Computed values

## reaction CoH(PF3)4(g) + 2 SiH4(g) → CoSi2(s) + 4 PF3(g) + 9/2 H2(g)
ωB97M(2) with measured sublimation enthalpies and rev-vdW-DF2's formation energy of the solid results
remark: the same calculation in ωB97M-V missed its lab check
reaction enthalpy at 298 K: 2.29 eV

## wurtzite GaN with 41.7% Lu on the cation sublattice, zero stress, single Ga28Lu20N48 SQS, homogeneous polarization switching via the nonpolar h-BN-like phase
PBEsol results
remark: not checked against measurements
ferroelectric switching energy barrier: 161.5 meV per formula unit
energy of the polarization-reversed state with respect to the starting state, for a fixed dopant arrangement: -4.0 meV per formula unit
Ps along c (ΔP/2): 106.6 μC/cm2

## gaseous RuF2Cl⁺, quintet, cation of: chlorodifluororuthenium
B2GP-PLYP-D3(BJ)//ωB97X-D3(BJ) results
remark: the singlet is spin-contaminated, so the true gap may differ much; a ground state's spin is unsure
electronic energy of the singlet state with respect to the quintet state: 0.49 eV

## isolated Al adatom at the A step of stepped Cu(111) (square microfacet)
transition-state theory on PBEsol with r2SCAN+rVV10's prefactor results
remark: the same calculation in r2SCAN+rVV10 missed its lab check on barriers
step-edge diffusion hop rate per path along the lower side of the step at 25 °C: 1.3e+07 s⁻¹
step-edge diffusion hop rate per path along the lower side of the step at 100 °C: 1.8e+08 s⁻¹
step-edge diffusion hop rate per path along the lower side of the step at 250 °C: 3.4e+09 s⁻¹
step-edge diffusion hop rate per path along the lower side of the step at 400 °C: 1.8e+10 s⁻¹

## amorphous Al2O3 with 7.2 OH/nm², reaction SiMe2(nBu)(NMe2) → SiMe2(nBu)* + NMe2* (SiMe2(nBu)(NMe2) = butyl(dimethylamino)dimethylsilane), 2.22 nm² supercell
optB88-vdW//r2SCAN+rVV10 results
remark: not checked against measurements; one patch of a glass that a learned potential made; the slab has a lower form
energy of the adsorbed products relative to the separated reactants: -0.22 eV

## crystalline NiCl2 (R-3m), etch reaction NiCl2(s) + CH3CN(g) → NiCl2(CH3CN)(g)
HSE06-D3(BJ)//r2SCAN+rVV10 results
remark: only r2SCAN+rVV10 has a lab check's verdict
net reaction energy per atom removed: 1.61 eV

## missing Al atom in the fcc Al(110) surface, larger periodic cell containing 160 sites, ideal bulk-truncated surface
r2SCAN results
remark: not checked against measurements; this ideal face wouldn't be stable in equilibrium
energy of formation relative to the bulk: 0.25 eV

## amorphous indium-gallium oxide (1:5 In:Ga), O atom (bonded to 1 In and 2 Ga; to 2 In and 2 Ga without the defect; 3.89 Å from the defect) at an O vacancy (charge +2; the missing O was bonded to 1 In and 3 Ga; nearest metals In at 2.0 Å, Ga at 2.2 Å, Ga at 2.4 Å, Ga at 2.8 Å and Ga at 3.3 Å)
r2SCAN results
remark: not checked against measurements; a learned potential made the glass; includes a lasting rearrangement of the glass; without the cell's charged background, about 0.2 eV higher per unit of positive charge; with the core hole its sign may differ
O 1s binding energy shift in the initial-state approximation, relative to the O mean in the pristine film: 0.72 eV
ΔEB(O 1s, initial state) with respect to the same site in the defect-free cell: 0.54 eV

## the gas-phase dissociative ionization e⁻ + TeCl(NEtMe) → TeCl + NEtMe⁺ (rearranged) + 2 e⁻
PBE0-D3(BJ)//ωB97X-D3(BJ) results
remark: not checked against measurements
0 K thermochemical threshold energy: 7.17 eV

## Ti(N(CH3)2)2 adsorbed on Al-terminated γ-TiAl(110)
RPBE//rev-vdW-DF2 results
remark: the same calculation in rev-vdW-DF2 missed its lab check; may include the slab's own magnetism
formation energy relative to Ti(s), CH4(g), NH3(g) and H2(g): 3.06 eV

## amorphous gallium-zinc oxide (1:1 Ga:Zn), Zn atom (bonded to 4 O; 3.64 Å from the defect) at an O vacancy holding two H (charge +2; as one H on metal and a hydroxyl; the missing O was bonded to 2 Ga and 1 Zn; nearest metals Ga at 1.7 Å, Ga at 2.1 Å, Zn at 2.2 Å, Zn at 3.3 Å and Zn at 3.5 Å)
r2SCAN results
remark: such values missed their lab check; a learned potential made the glass
C_Q (e²qQ/h) of ⁶⁷Zn: 22.4 MHz
EFG asymmetry parameter η: 0.67

## CuAl (No. 12), v_Cu, beta = 125°
PBEsol + transition-state theory with r2SCAN vibrations results
remark: the same calculation in r2SCAN missed its lab check on diffusion in compounds
log10(D_defect,b / cm² s⁻¹) at 300 °C: -13.0